First-principles data

trichromium silicide (100) (Pm-3n)/zirconium nitride (100) (Fm-3m) junction, lattice match 2 by r2SCAN+rVV10 → separation work 2.88 J/m^2, minimum interfacial distance 1.97 Å, ΔΦ (Cr<sub>3</sub>Si relative to ZrN) 1.92 eV
barium sulfide (100) (Fm-3m)/strontium fluoride (110) (Fm-3m) junction by r2SCAN+rVV10 → separation work 0.428 J/m^2, minimum interfacial distance 2.85 Å, interface dipole barrier 0.678 eV
LiPb(11-20) (R-3m)/tungsten(110) (Im-3m) junction, lattice match 2 by r2SCAN+rVV10 → separation work 2.52 J/m^2, minimum interfacial distance 2.89 Å, ΔΦ (LiPb relative to W) -1.10 eV
beryllium silicon nitride (010) (Pna2<sub>1</sub>)/AgYTe<sub>2</sub>(100) (P-42<sub>1</sub>m) junction by r2SCAN+rVV10 → separation work 0.615 J/m^2, minimum interfacial distance 2.41 Å, interface dipole barrier -0.678 eV
zinc pyrovanadate (111) (C2/m)/titanium dioxide (100) (P4<sub>2</sub>/mnm) junction by r2SCAN+rVV10 → separation work 1.21 J/m^2, minimum interfacial distance 1.95 Å, interface dipole barrier -0.563 eV
lithium(110) (Im-3m)/dinickel silicide (100) (Pnma) junction, lattice match 2 by r2SCAN+rVV10 → separation work 2.44 J/m^2, minimum interfacial distance 2.47 Å, ΔΦ (Li relative to Ni<sub>2</sub>Si) -1.38 eV
platinum monogermanide (101) (Pnma)/platinum silicide (101) (Pnma) junction, lattice match 3 by r2SCAN+rVV10 → separation work 3.26 J/m^2, minimum interfacial distance 2.40 Å, ΔΦ (PtGe relative to PtSi) -0.123 eV
Cu<sub>2</sub>SiSe<sub>3</sub>(010) (Cc)/calcium fluoride (110) (Fm-3m) junction by r2SCAN+rVV10 → separation work 0.774 J/m^2, minimum interfacial distance 1.69 Å, interface dipole barrier 2.58 eV
Pmmn CuTe(001) on F-43m ZnTe(110) by r2SCAN+rVV10 (remark: this method failed a lab check: work of separation) → separation work 0.188 J/m^2
niobium nitride (10-10) (P-6m2)/gold(111) (Fm-3m) junction, lattice match 3 by r2SCAN+rVV10 → separation work 1.41 J/m^2, minimum interfacial distance 2.24 Å, ΔΦ (NbN relative to Au) 0.165 eV
cadmium telluride (100) (F-43m)/Ba<sub>2</sub>ZnN<sub>2</sub>(001) (I4/mmm) junction by r2SCAN+rVV10 → separation work 0.852 J/m^2, minimum interfacial distance 2.13 Å, interface dipole barrier 2.62 eV
thallium fluoroberyllate (001) (Pnma)/molybdenum disulfide (0001) (P6<sub>3</sub>/mmc) junction by r2SCAN+rVV10 → separation work 0.263 J/m^2, minimum interfacial distance 3.27 Å, interface dipole barrier -0.0358 eV
InGaO<sub>3</sub>(0001) (P6<sub>3</sub>/mmc)/bismuth oxytelluride (112) (I4/mmm) junction by r2SCAN+rVV10 → separation work 1.01 J/m^2, minimum interfacial distance 1.87 Å, interface dipole barrier 0.265 eV
Ga<sub>2</sub>AsP(112) (P-4m2) [zincblende (110)]/gallium antimonide (110) (F-43m) junction by r2SCAN+rVV10 → separation work 0.701 J/m^2, minimum interfacial distance 2.38 Å, interface dipole barrier 0.284 eV
potassium hexachloroplatinate (111) (Fm-3m)/molybdenum diselenide (0001) (P6<sub>3</sub>/mmc) junction by r2SCAN+rVV10 → separation work 0.297 J/m^2, minimum interfacial distance 3.66 Å, interface dipole barrier -0.0629 eV
NdCuS<sub>2</sub>(001) (P2<sub>1</sub>/c)/copper gallium sulfide (101) (I-42d) junction by r2SCAN+rVV10 → separation work 0.942 J/m^2, minimum interfacial distance 2.27 Å, interface dipole barrier -0.833 eV